Computed values

monoclinic NaInSn₂Br₈ in P2/m was studied in r²SCAN+rVV10, where its Br 4p electron count per atom (filled states) equals 5.4 and its band center ε_4p − E_VBM of occupied Br states equals -2.32 eV.
Within DFT (r2SCAN), monoclinic Sc₃Zn₂Ga₄ in C2/m is found to have a Sc 3d partial density of states at the Fermi level per eV per Sc atom of 0.95, a Zn 3d partial density of states at the Fermi level per eV per Zn atom of 0.017, a Ga 4s partial density of states at the Fermi level per eV per Ga atom of 0.013 and a Ga 4p partial density of states at the Fermi level per eV per Ga atom of 0.23.
Within r²SCAN+rVV10, rhombohedral Y₈Si₃Te₃Se in R3̄m is found to have a mean Bader atomic volume of yttrium of 19.3 Å^3, a mean Bader atomic volume of silicon of 36.1 Å^3, a mean Bader atomic volume of tellurium of 41.1 Å^3 and a mean Bader atomic volume of selenium of 32.7 Å^3.
Within DFT (r2SCAN), orthorhombic BaRu₂Si₂ in Fddd is found to have a reflectivity (450 nm) of 47 %, a reflectivity (550 nm) of 47 %, a reflectivity (633 nm) of 41 % and a reflectivity (650 nm) of 41 %.
orthorhombic Li₄UF₈ in Pnma was studied in r²SCAN+U, where its net magnetic moment μ equals 0.2 μ_B/atom.
monoclinic InGaSn₃ in P2₁/m was studied in DFT (r2SCAN), where its C46 equals 2.4 GPa.
monoclinic La₂Zn₂Si in C2/m was studied in DFT (r2SCAN), where its average interband ε₂ between 800 and 2500 nm equals 30.
Within r²SCAN+rVV10, monoclinic ScSb₂S₄Br in C2/m is found to have a Sc 3d electron count per atom (filled states) of 1.6, a Sb 5s electron count per atom (filled states) of 1.9, a band center ε_5s − E_VBM of occupied Sb states of -7.99 eV, a Sb 5p electron count per atom (filled states) of 2.4, a S 3p electron count per atom (filled states) of 4.6 and a band center ε_3p − E_VBM of occupied S states of -2.43 eV.
orthorhombic V₆WFe₅ in Immm was studied in DFT (r2SCAN), where its DOS at E_F with SOC equals 0.77 per eV per atom and its spin-orbit-corrected cohesive energy E_coh equals 4.91 eV atom⁻¹.
Ti3Cu in P4/mmm was studied in DFT (r2SCAN), where its DOS at E_F equals 0.72 per eV per atom.
monoclinic Zr₃Fe₂Ge₄ in C2/m was studied in DFT (r2SCAN), where its C11 equals 176 GPa, its C12 equals 125 GPa, its C13 equals 60.9 GPa, its C22 equals 223 GPa, its C23 equals 75.4 GPa and its C33 equals 267 GPa.
Within DFT (r2SCAN), rhombohedral Sc₄Cu₂AgGa in R3̄m is found to have a shear elastic modulus of 40.4 GPa, a tensile modulus of 106 GPa, a lateral contraction ratio ν of 0.31, a density of 5.53 g/cc, a bulk modulus B of 92.0 GPa and an elastic anisotropy (universal index) of 1.0.
triclinic Li₄CrSbPo₂O₁₂ in P1 was studied in DFT (r2SCAN), where its electron effective mass for density of states calculations equals 7.1 m0, its 300 K effective density of conduction-band states N_C equals 4.8e+20 cm⁻³, its CB1–CB2 separation within the CBM spin channel equals 0.86 eV, its effective mass (holes) equals 6.4 m0, its m_dh* equals 6.7 m0 and its effective DOS N_v (T = 300 K) equals 4.4e+20 cm⁻³.
monoclinic SrTi₃(BO₃)₄ in C2 was studied in r²SCAN+U, where its C46 equals -4.7 GPa.
Within DFT (r2SCAN), La2PtAg in P21/m is found to have a product of resistivity and electron mean free path along the least favourable axis of 18.8 ×10⁻¹⁶ Ω m².
Within hybrid DFT (HSE06), monoclinic Fe₂TiO₄ in P2₁ is found to have a theoretical minimum direct energy gap of 2.27 eV. Experimentally, Fe2TiO4 (Fd-3m) has a band gap of 2.12 eV.
Within r²SCAN+U, Ce2Th3O9 in I-4m2 is found to have a ⟨q_Bader⟩(Ce) of 2.06 e, a ⟨q_Bader⟩(Th) of 2.77 e and a ⟨q_Bader⟩(O) of -1.38 e.
Within r²SCAN+rVV10, Ba2HgSbP in P21/m is found to have an EFG V_zz (Sb) of -19.9 ×10²¹ V/m², a Sb quadrupolar asymmetry parameter η_Q of 0.73, an unsigned quadrupole coupling constant (QCC) of Sb of 261 MHz, a highest nuclear quadrupole resonance frequency of antimony of 72.2 MHz, an EFG V_zz (P) of 7.45 ×10²¹ V/m² and a P quadrupolar asymmetry parameter η_Q of 0.39.
Within DFT (r2SCAN), strontiofluorite (SrF₂) is found to have a dE_g/dP of 73.6 meV/GPa, a theoretical slope of E_g versus the natural logarithm of volume of -5.47 eV, a theoretical volume deformation potential of the minimum direct band gap of -5.36 eV and a bulk modulus B of 74.4 GPa. When it is measured, the bulk modulus is 69.9 GPa (300 K, from single-crystal elastic constants).
Within DFT (r2SCAN), orthorhombic SrAu₄Si₂ in Cmmm is found to have a shear elastic modulus of 31.1 GPa, a tensile modulus of 84.1 GPa, a lateral contraction ratio ν of 0.35, a density of 11.4 g/cc, a bulk modulus B of 94.1 GPa and an elastic anisotropy (universal index) of 1.3.
cubic KTaBr₆ in F4̄3m was studied in r²SCAN+rVV10, where its first-neighbor distance r(Ta–Br) equals 2.52 Å and its first-neighbor distance r(K–Br) equals 3.66 Å.
orthorhombic Y₆CoAl₂ in Imm2 was studied in DFT (r2SCAN), where its net magnetic moment μ equals 0.3 μ_B/atom.
Within r²SCAN+U, tetragonal ZnNi₂O₄ in I4₁/amd is found to have a V/N of 10 Å³/atom.
orthorhombic La₂NiPtSi₄ in Amm2 was studied in DFT (r2SCAN), where its free-carrier plasma energy without interband screening equals 3.47 eV, its minimum unscreened plasma energy over polarizations equals 3.30 eV, its lowest plasmon excitation energy equals 15.09 eV, its Q_LSP (−ε′/ε″) at 633 nm equals 0.06, its opaque-surface solar absorptance α_sol equals 44 % and its VLT (10 nm film) equals 27 %.
monoclinic BaWF₇ in P2₁/c was studied in r²SCAN+U shifted to the HSE06 gap, where its refractive index in the long-wavelength limit equals 1.61, its high-frequency relative permittivity equals 2.60, its refractive index at a wavelength of 589 nm equals 1.64, its birefringence Δn at long wavelengths equals 0.022, its optical birefringence at 589 nm equals 0.024 and its threshold energy for direct absorption of 1 per micrometer equals 3.78 eV.
LaIr2GaP in P4/nmm was studied in DFT (r2SCAN), where its interband ε_2 at 3 eV equals 14 and its interband ε_2 at 5 eV equals 8.2.
Within r²SCAN+U, orthorhombic Sr₂Fe₂F₁₀·H₂O in Cmce is found to have a mean Bader atomic volume of strontium of 16.3 Å^3, a mean Bader atomic volume of iron of 7.3 Å^3, a mean Bader atomic volume of oxygen of 15.9 Å^3, a mean Bader atomic volume of hydrogen of 1.4 Å^3 and a mean Bader atomic volume of fluorine of 14.3 Å^3.
orthorhombic BaPdGa₃ in Cmcm was studied in DFT (r2SCAN), where its ⟨q_Bader⟩(Ba) equals 1.22 e, its ⟨q_Bader⟩(Pd) equals -0.85 e and its ⟨q_Bader⟩(Ga) equals -0.13 e.
Within DFT (r2SCAN), orthorhombic Ti₆C₄Bi in Cmcm is found to have a free-carrier plasma energy without interband screening of 2.60 eV, a minimum unscreened plasma energy over polarizations of 2.04 eV, a lowest plasmon excitation energy of 20.30 eV, an opaque-surface solar absorptance α_sol of 49 %, a VLT (10 nm film) of 26 % and a spectral width of the hyperbolic regime of 0.00 eV.
hexagonal Y₃Ni₂In₄ in P6̄ was studied in DFT (r2SCAN), where its optical dielectric constant (real part, 633 nm) equals 2.4 and its imaginary part of the dielectric constant at a wavelength of 633 nm equals 25.
trigonal AgIrTeO₆ in P3̄1c was studied in DFT (r2SCAN), where its average iridium spin moment with its induced spin polarisation included equals 1.79 μB.
Within r²SCAN + spin-orbit coupling, Sr3MgPdO6 in R-3c is found to have a SOC-corrected r2SCAN band gap of 2.62 eV.